DFT-PBEsol run on Cu (copper) [Fm-3m, No. 225], solute Zn on the (111) surface, substitutional Zn on a first-layer Cu site at the base of the {100}-microfaceted (A) step of unreconstructed (557), terrace width 12.4 Å, Zn spacing 7.6 Å along the step (remark: converged only to about 0.04 eV) finished: work function change relative to the clean surface = 0.03 eV